compound  system  theory  remark  result
the reaction CH3C(C)CHC(CH3)CHO* + O* → CH3C(C)CC(CH3)CHO* + OH* on Ru(10-11)  -  harmonic transition-state theory on optB88-vdW//rev-vdW-DF2  the same calculation in rev-vdW-DF2 missed its lab check on barriers  log10 k_fwd (s⁻¹ per site, unit coverages) at 200 °C -4.0; log10 k_fwd (s⁻¹ per site, unit coverages) at 300 °C -0.7; log10 k_fwd (s⁻¹ per site, unit coverages) at 400 °C 1.5; log10 of the backward rate constant in site⁻¹ s⁻¹ at 300 °C and unit coverages 2.1
Mo(CH2CHCHCH2)3(ads) → Mo(CH2CHCHCH2)2(CH2CHCHCH)(ads) + H(ads) on the Mo(110) surface  -  harmonic transition-state theory on optB88-vdW//rev-vdW-DF2  the same calculation in rev-vdW-DF2 missed its lab check on barriers; the barrier may be far too high, as the path may not begin at the reactant's lowest pose  200 °C forward rate constant, log10(k/s⁻¹) -26.7; 300 °C forward rate constant, log10(k/s⁻¹) -19.8; 400 °C forward rate constant, log10(k/s⁻¹) -14.9; log10 of the backward rate constant in site⁻¹ s⁻¹ at 300 °C and unit coverages -30.2; base-10 logarithm of the reactive sticking coefficient at 300 °C 0.0
elementary step CCHCH2CHC* + O* → CCHCHCHC* + OH* on Ir(111)  -  harmonic transition-state theory on r²SCAN+rVV10//rev-vdW-DF2  the same calculation in rev-vdW-DF2 missed its lab check on barriers; a much lower path may exist  log10 k_fwd (s⁻¹ per site, unit coverages) at 200 °C -0.8; log10 k_fwd (s⁻¹ per site, unit coverages) at 300 °C 1.7; log10 k_fwd (s⁻¹ per site, unit coverages) at 400 °C 3.4; log10 of the backward rate constant in site⁻¹ s⁻¹ at 300 °C and unit coverages 3.9
reaction Rh(acac)2* → Rh(CH3C(O)CHC(CH2)O)(acac)* + H* on Si-terminated MnP-type RhSi(011) (axes b < a < c)  acac: acetylacetonate  harmonic transition-state theory on RPBE//rev-vdW-DF2  -  200 °C forward rate constant, log10(k/s⁻¹) 3.0; 300 °C forward rate constant, log10(k/s⁻¹) 4.5; 400 °C forward rate constant, log10(k/s⁻¹) 5.6; log10 of the backward rate constant in site⁻¹ s⁻¹ at 300 °C and unit coverages 9.0
the reaction cyclo[CH(SiH3)CHCHCHCH]* → cyclo[CH(SiH2)CHCHCHCH]* + H* on Si-terminated C54-TiSi2(111)  -  harmonic transition-state theory on optB88-vdW//rev-vdW-DF2  the same calculation in rev-vdW-DF2 missed its lab check on barriers  200 °C forward rate constant, log10(k/s⁻¹) 11.1; 300 °C forward rate constant, log10(k/s⁻¹) 11.3; 400 °C forward rate constant, log10(k/s⁻¹) 11.5; log10 of the backward rate constant in site⁻¹ s⁻¹ at 300 °C and unit coverages 9.3; base-10 logarithm of the reactive sticking coefficient at 300 °C -0.4
CH3CH2CH2C* dissociation to CH3CH2CHC* + H* on the (110) face of the γ phase of TiAl, Al-terminated  -  harmonic transition-state theory on RPBE//rev-vdW-DF2  -  200 °C forward rate constant, log10(k/s⁻¹) 2.4; 300 °C forward rate constant, log10(k/s⁻¹) 4.2; 400 °C forward rate constant, log10(k/s⁻¹) 5.5; log10 of the backward rate constant in site⁻¹ s⁻¹ at 300 °C and unit coverages 4.1
conversion of Al(CH3CH(CH2)CH3)* + H* to Al* + CH3CH(CH3)CH3* over NiAl(110) (Al/Ni-terminated)  -  harmonic transition-state theory on r²SCAN+rVV10//rev-vdW-DF2  the same calculation in rev-vdW-DF2 missed its lab check on barriers  log10 k_fwd (s⁻¹ per site, unit coverages) at 200 °C -7.0; log10 k_fwd (s⁻¹ per site, unit coverages) at 300 °C -3.5; log10 k_fwd (s⁻¹ per site, unit coverages) at 400 °C -1.0; log10 of the backward rate constant in site⁻¹ s⁻¹ at 300 °C and unit coverages 3.7
reaction Mo((CH3)3CN)2(N(CH3)2)(NH)* → Mo((CH3)3CN)2(NH)* + N(CH3)2* on Mo/N-terminated β-Mo2N(001)  -  harmonic transition-state theory on RPBE//rev-vdW-DF2  the program warned about an electronic state  200 °C forward rate constant, log10(k/s⁻¹) 5.9; 300 °C forward rate constant, log10(k/s⁻¹) 7.2; 400 °C forward rate constant, log10(k/s⁻¹) 8.1; log10 of the backward rate constant in site⁻¹ s⁻¹ at 300 °C and unit coverages 6.1
ScI2(ads) → ScI(ads) + I(ads) on Al3Sc(111) with mixed Al/Sc termination  -  harmonic transition-state theory on optB88-vdW//rev-vdW-DF2  the same calculation in rev-vdW-DF2 missed its lab check on barriers  200 °C forward rate constant, log10(k/s⁻¹) 3.7; 300 °C forward rate constant, log10(k/s⁻¹) 5.2; 400 °C forward rate constant, log10(k/s⁻¹) 6.3; log10 of the backward rate constant in site⁻¹ s⁻¹ at 300 °C and unit coverages 12.2
splitting of CH3C(C)NCCHN* into CH3C(C)NC* + HCN* on the mixed aluminum/cobalt-terminated CoAl(110) surface  -  harmonic transition-state theory on r²SCAN+rVV10//rev-vdW-DF2  the same calculation in rev-vdW-DF2 missed its lab check on barriers; the energy of spin polarization is rev-vdW-DF2's; the slab's lower magnetic state isn't used  200 °C forward rate constant, log10(k/s⁻¹) 0.8; 300 °C forward rate constant, log10(k/s⁻¹) 3.1; 400 °C forward rate constant, log10(k/s⁻¹) 4.7
the reaction Ru(cyclo[CCHCHCHCHCH])(chd)* → Ru(chd)* + cyclo[CCHCHCHCHCH]* on Al-terminated RuAl(100)  chd: 1,3-cyclohexadiene  harmonic transition-state theory on rev-vdW-DF2  this method missed its lab check on barriers; the saddle has no imaginary mode on a rigid slab  200 °C forward rate constant, log10(k/s⁻¹) 4.0; 300 °C forward rate constant, log10(k/s⁻¹) 5.5; 400 °C forward rate constant, log10(k/s⁻¹) 6.6; log10 of the backward rate constant in site⁻¹ s⁻¹ at 300 °C and unit coverages 6.7
surface reaction cyclo[CCHCH(O)CHCHCH](ads) → cyclo[CCCH(O)CHCHCH](ads) + H(ads) on Rh(211)  -  harmonic transition-state theory on RPBE//rev-vdW-DF2  -  200 °C forward rate constant, log10(k/s⁻¹) 10.7; 300 °C forward rate constant, log10(k/s⁻¹) 11.1; 400 °C forward rate constant, log10(k/s⁻¹) 11.5; log10 of the backward rate constant in site⁻¹ s⁻¹ at 300 °C and unit coverages 8.2
*H2O → *OH + *H on Mo5Si3(110) (Si-terminated)  -  harmonic transition-state theory on RPBE//rev-vdW-DF2  -  200 °C forward rate constant, log10(k/s⁻¹) 5.5; 300 °C forward rate constant, log10(k/s⁻¹) 6.6; 400 °C forward rate constant, log10(k/s⁻¹) 7.4; log10 of the backward rate constant in site⁻¹ s⁻¹ at 300 °C and unit coverages -1.5; base-10 logarithm of the reactive sticking coefficient at 300 °C -8.8
reaction Ti(N(CH3)2)* + H* → Ti* + HN(CH3)2* on N/Ti-terminated TiN(100)  -  harmonic transition-state theory on optB88-vdW//rev-vdW-DF2  the same calculation in rev-vdW-DF2 missed its lab check on barriers; the saddle is only one stage's, and another may be higher; DFT didn't follow the whole path  log10 k_fwd (s⁻¹ per site, unit coverages) at 200 °C -2.1; log10 k_fwd (s⁻¹ per site, unit coverages) at 300 °C 0.8; log10 k_fwd (s⁻¹ per site, unit coverages) at 400 °C 2.8; log10 of the backward rate constant in site⁻¹ s⁻¹ at 300 °C and unit coverages 8.1
CHCHCCH(ads) → CHCCHC(ads) + H(ads) on the Cu(111) surface  -  harmonic transition-state theory on r²SCAN+rVV10//rev-vdW-DF2  the same calculation in rev-vdW-DF2 missed its lab check on barriers  200 °C forward rate constant, log10(k/s⁻¹) -3.0; 300 °C forward rate constant, log10(k/s⁻¹) -0.2; 400 °C forward rate constant, log10(k/s⁻¹) 1.8; log10 of the backward rate constant in site⁻¹ s⁻¹ at 300 °C and unit coverages 7.0
CH2NH* dissociation into CH2* and NH* on Ni(111)  -  harmonic transition-state theory on rev-vdW-DF2  this method missed its lab check on barriers  200 °C forward rate constant, log10(k/s⁻¹) 5.4; 300 °C forward rate constant, log10(k/s⁻¹) 6.8; 400 °C forward rate constant, log10(k/s⁻¹) 7.7; log10 of the backward rate constant in site⁻¹ s⁻¹ at 300 °C and unit coverages 1.7; base-10 logarithm of the reactive sticking coefficient at 300 °C -0.1